Within transition-state theory with Eckart tunneling on PW6B95-D3(BJ)//ωB97X-D3(BJ), the gas-phase formation of WH(O)F₃ and BH₂F from WOF₄ and BH₃ via ligand exchange (remark: not checked against measurements; in ωB97M-V at 300 °C it's limited by collisions, so only an upper bound; overstated, as the saddle lies below the reactants; a second search found a slower path, over a saddle) is found to have a log10 k_HPL at 100 °C (k in cm³/molecule/s) of -9.2, a log10 k_HPL at 200 °C (k in cm³/molecule/s) of -9.3, a log10 k_HPL at 300 °C (k in cm³/molecule/s) of -9.4 and a log10 k_HPL at 400 °C (k in cm³/molecule/s) of -9.6.
The reaction O-H* + TiCl4 → O-TiCl3* + HCl (first ligand exchange) on amorphous InGaZnO4 with 6.9 OH per nm² (1.16 nm² cell) was studied in r2SCAN+rVV10 (remark: this method missed its lab check on barriers; a barrierless path may exist; one patch of a glass that a learned potential made; other bonds change too), where its energy barrier measured from the start of the path equals 1.13 eV, its ΔE‡ measured from the infinitely separated reactants equals -1.26 eV, its activation energy of the reverse reaction starting from the adsorbed products equals 0.29 eV and its overall barrier height, largest energy difference between any state and a later, higher one, counting desorption equals 1.13 eV.